Computed values

| crystal | symmetry | system | functional | remark | result |
|---|---|---|---|---|---|
| amorphous Si3N4 with 4.3 NH2 and 4.3 NH per nm² | - | reaction N-H* + Hf(MeCp)2Me2 → N-Hf(MeCp)2Me* + CH4 (Hf(MeCp)2Me2 = dimethylbis(methylcyclopentadienyl)hafnium) at a full inhibitor layer of acetylacetone (enol) (bound by Hacac + NH2* → C5H7O2* + NH3; 3.4 per nm²), 1.16 nm² cell | rev-vdW-DF2//r²SCAN+rVV10 | not checked against measurements; from a constrained structure, not a true saddle; its edge-sharing tetrahedra may be unusually reactive; one patch of a glass that a learned potential made; the slab has a lower form | transition-state energy (relative to the separated reactants) 7.88 eV; activation barrier (from the adsorbed state) 8.57 eV; shift of the transition-state energy by the inhibitor (inhibited less uninhibited surface, each at its best site) 7.65 eV |
| AlN | P6$_3$mc | hexagonal wurtzite, one-dimensional strain perpendicular to (0001), lateral cell dimensions kept constant | r2SCAN | - | in-plane normal stress (along [2-1-10], at the highest stress, positive in tension) 6.12 GPa; in-plane normal stress (perpendicular to [2-1-10] in the plane, at the highest stress, positive in tension) 6.12 GPa; shortest Al-N distance (among the unstrained crystal's neighbours, at the highest stress) 1.91 Å; longest Al-N distance (among the unstrained crystal's neighbours, at the highest stress) 2.19 Å |
| polar orthorhombic (Pca21) Hf0.5Zr0.5O2 with La on 12.5% of the cation sites and F on 6.25% of the anion sites | - | stress-free, one quasi-random Hf14Zr14La4O60F4 cell, uniform polarization reversal through the tetragonal structure | r²SCAN+rVV10 | not checked against measurements; the tetragonal structure is distorted | switching barrier 47.3 meV per formula unit; energy of the reversed state relative to the start, with the dopants left in place 31.0 meV per formula unit; spontaneous polarization (half the charge switched along c) 41.0 μC/cm² |
| α-cristobalite SiO2(101) with 4.9 single silanols per nm² | - | O atom (in C4H10AlO4; bonded to C and O; accepting an H bond from O) of the adsorbed product of the step O-AlMe(OiPr)* + O3 → O-Al(OiPr)(OOOMe)* (earlier: AlMe2(OiPr) monomer binds at O-H and loses Me as CH4), coverage 0.61 per nm² | PBEsol ΔSCF on r²SCAN+rVV10 geometries | its lab check passed, but had no case like this; the product may have lower forms; less sure, as electrons probably drifted into a level that the hole pulls down | core-level O 1s binding energy (from the vacuum level of the adsorbate-free surface, calibrated to one measured line) 539.70 eV; core-level O 1s binding-energy shift (relative to the substrate's own line) 1.76 eV |
| hydroxylated alpha-phase Al$_2$O$_3$ (0001) with 15.3 × 10¹⁴ bridging OH groups per cm² | - | F atom (in F5W; bonded to W) of the adsorbed product of the step O-H* + WF6 → O-WF5* + HF, at a coverage of 0.73/nm² | r²SCAN+rVV10 | the product may have lower forms | bond length F-W 1.89 Å; height above the adsorbate-free surface's top heavy atom 4.2 Å |
| reactant complex (RC) of MoO$_2$Br$_2$(g) + cyclo[NHSiH$_2$NHSiH$_2$](g) → MoO$_2$(NHSiH$_2$NHSiH$_2$Br)Br(g) | - | singlet; second reactant: a molecular model of a silazane ring of two Si; surface modeled: silicon nitride | ωB97X-D3(BJ) | - | Si-Br distance (bond that the reaction forms) 3.36 Å; Si-Br Mayer bond order (bond that the reaction forms) 0.05 |
| reaction Ir(C2H4)(Cp)* → Ir(Cp)* + C2H4* on Ir(111) | - | - | rev-vdW-DF2 | this method missed its lab check; the barrier may be far too high, as the path may not begin at the reactant's lowest pose | activation barrier from the adsorbed reactant 1.02 eV |
| a-InGaZnO$_4$ (low density, 4.75 g/cc) | - | In atom (neighbours O at 2.08, 2.12, 2.19, 2.28, 2.37 and 2.37 Å; nearest metal Zn at 3.13 Å; 2.61 Å from the defect) at interstitial H (charge +1; as a hydroxyl; nearest metals In at 2.6 Å, In at 2.6 Å, Zn at 2.8 Å, In at 2.8 Å and Zn at 3.0 Å) | HSE06 ΔSCF on r²SCAN geometries | not checked against measurements; a learned potential made the glass; without the cell's charged background, about 0.2 eV higher per unit of positive charge | core-level In 3d binding-energy shift (relative to its element's mean in the defect-free film) 0.50 eV |
| surface reaction Al(CH$_3$)I_ads → AlI_ads + CH$_3$_ads over Mo(110) | - | - | RPBE//rev-vdW-DF2 | an adsorbate has partly split; a pose with a barely broken bond is lower; no saddle, as the path falls straight to the products | energy of the proposed path's top above the adsorbed reactant 1.15 eV |
| the transition state of the gas-phase reaction Hf(CH3)2Cp2 + C6H5OH → Hf(OC6H5)(CH3)2Cp + CpH | - | singlet path; second reactant: a molecular model of a phenolic hydroxyl; surface modeled: an oxidised carbon mask, or a resist | ωB97X-D3(BJ) | - | Hf-C distance (breaking bond) 2.66 Å; Hf-C Mayer bond order (breaking bond) 0.61; H-O distance (breaking bond) 1.23 Å; H-O Mayer bond order (breaking bond) 0.39; Hf-O distance (forming bond) 2.14 Å; Hf-O Mayer bond order (forming bond) 0.53 |
| bulk solid Ga(NH$_3$)Cl$_3$ | - | molecular crystal, space group Pbca, 8 formula units per primitive cell, hypothetical packing copied from the Al analogue | r²SCAN-D4//rev-vdW-DF2 | the same calculation in rev-vdW-DF2 missed its lab check on differences between like compounds; a free molecule has an imaginary mode | static sublimation energy (no vibrations) 110.9 kJ/mol; sublimation enthalpy at 298 K 105.9 kJ/mol; D4 dispersion part of the static sublimation energy 32.2 kJ/mol |
| Si-Si bond cleavage in Si(OH)$_3$-SiH$_3$ (a cluster model of silicon) by NH$_2$O⁻ in aqueous solution | - | with 3 extra explicit water molecules and 1 M etchant, via an associative route | r²SCAN-D4/SMD//B3LYP-D4 | this method missed its lab check; B3LYP-D4 and ωB97M-V disagree, so the saddle may be misplaced | Gibbs energy barrier at 25 °C (largest rise from the reactants or any minimum reached first) 54.7 kJ/mol; log10 of the Eyring rate per bond in s⁻¹ (25 °C, 1 mol/L of etchant) 3.2 |
| Cu2O(100) with 5.6 bridging OH per nm² (a model of copper's native oxide) | - | reaction O-[C4H12NSi]* + Hf(NMe2)4 → O-Hf(NMe2)3* + [C4H12NSi]NMe2 (Hf(NMe2)4 = tetrakis(dimethylamido)hafnium) at a full inhibitor layer of bis(dimethylamino)dimethylsilane (bound by SiMe2(NMe2)2 + H* → SiC4H12N* + C2H7N; 1.4 per nm²), less one molecule per cell,, 1.43 nm² cell, gas at 10 Pa | transition-state theory on HSE06-D3(BJ)//r²SCAN+rVV10 | not checked against measurements; with estimated vibrations | log10 of the rate constant of the reaction from the adsorbed state in s⁻¹ (250 °C) -6.2 |
| single gas-phase pair of neutral Al and Cs atoms | - | state: lowest found, energy reference: free atoms | scalar-relativistic PBE0 | not checked against measurements | interaction energy (1.2 Å apart) 70.91 eV; interaction energy (1.3 Å apart) 51.05 eV; interaction energy (1.4 Å apart) 36.54 eV; interaction energy (1.5 Å apart) 26.02 eV; interaction energy (1.6 Å apart) 18.48 eV; interaction energy (1.8 Å apart) 9.293 eV |
| the aqueous oxidation of the Si-H bond of Si(GeH3)(SiH3)(OH)-H (a cluster model of SiGe) by H2O2 | - | 3 further explicit waters, etchant at 1 mol/L, a second alternative to the lowest path found, one-step oxidation | r²SCAN-D4/SMD//B3LYP-D4 | this method missed its lab check | Gibbs energy barrier at 25 °C (largest rise from the reactants or any minimum reached first) 83.1 kJ/mol |
| gas-phase dipolar dissociation e⁻ + Fe(CO)$_3$(NH$_3$) → Fe(CO)$_2$(NH$_3$)⁻ + CO⁺ + e⁻ | - | - | PBE0-D3(BJ)//ωB97X-D3(BJ) | not checked against measurements; a ground state's spin is unsure | thermochemical threshold energy at 0 K 15.13 eV |
| conversion of adsorbed TiBr$_4$ and adsorbed SiH$_3$ into adsorbed TiBr$_3$ and adsorbed SiH$_3$Br on Si-terminated C54-TiSi$_2$(111) | - | - | harmonic transition-state theory on RPBE//rev-vdW-DF2 | - | log10 of the forward rate constant in s⁻¹ (200 °C, per site at unit coverages) 5.8; log10 of the forward rate constant in s⁻¹ (300 °C, per site at unit coverages) 6.9; log10 of the forward rate constant in s⁻¹ (400 °C, per site at unit coverages) 7.6 |
| the gas-phase reaction Hf(OMe)4(CO) → Hf(OMe)4 + CO | - | - | ωB97M-V//PBE0-D3(BJ) | not checked against measurements | bond dissociation enthalpy at 298 K 7.0 kJ/mol; Gibbs energy of reaction at 298 K and 1 bar -18 kJ/mol; Gibbs energy of reaction at 500 K and 1 bar -38 kJ/mol; Gibbs energy of reaction at 700 K and 1 bar -58 kJ/mol |
| W at the Σ13 (31-40)[0001] STGB in hcp Ru | - | Ru-site substitution, d = 0.7 Å from the GB plane, GB area per solute 0.83 nm² | r2SCAN | this method missed its lab check | segregation energy from a substitutional site in bulk Ru (negative if bound) -0.34 eV |
| amorphous 2:1:1 indium-gallium-zinc oxide | - | O atom (bonded to 1 In and 3 Zn; 3.10 Å from the defect) at interstitial H (charge -1; as a hydroxyl; nearest metals Zn at 2.5 Å, Zn at 2.6 Å, In at 2.6 Å, In at 2.8 Å and Ga at 2.8 Å) | HSE06 on r²SCAN geometries | such values missed their lab check; a learned potential made the glass; metals trap two of the electrons, and in HSE06 such forms are almost never as stable as charge +1; includes a lasting rearrangement of the glass; the sign means little, as η is near 1 | quadrupole coupling C_Q of ¹⁷O -1.64 MHz |
| monoclinic HfO$_2$ | P2$_1$/c | Rh-for-Hf substitution, spin magnetic moments of 1 and 0 μB in charge states -4 and -5, respectively | HISS + one-dimensional multiphonon theory with HSE06 coupling | one charge is never the lowest (negative U); the repulsion is overstated; such values missed their lab check badly, and real capture can be far faster | direct multiphonon capture cross-section at 300 K (electron capture at charge -4) 4e-24 cm² |
| Cu adatom on free-standing 1H-WS$_2$ monolayer with a W monovacancy | - | transition state for permeation through the layer | r²SCAN+rVV10 | - | deformation energy of the sheet 0.19 eV |
| polar orthorhombic ZrO$_2$ | - | Cl-for-O substitution, occupying 4a, 3 Zr + 1 O coordination at an average 2.23 Å, most favourable growth limit (Cl at -2.72 eV, O at -5.37 eV relative to the elements) | r²SCAN with HSE06 band edges | not converged with the cell's size; not checked against measurements | formation energy with Fermi level at valence band top (charge +1) -1.89 eV; formation energy with Fermi level at valence band top (charge -1) 7.90 eV; formation energy with Fermi level in mid gap 0.86 eV |
| a-SiN:H with 20 at.% H (Si$_{44}$N$_{62}$H$_{26}$ model) | - | reaction Si-N + H2O → Si-OH + H-N of one molecule with one Si-N bond, a single typical 1.76 Å bond between the attacked Si (bound to 4 N) and the leaving N (bound to 3 Si, angles to the bond 120° and 122°) | rev-vdW-DF2 on r²SCAN+rVV10 geometries | the same calculation in r2SCAN+rVV10 missed its lab check on reaction energies; the glass is a bond-switching model; other bonds change too; the attacked bond doesn't fully break | reaction energy (from the free gas and the empty glass, negative if favourable) 1.44 eV |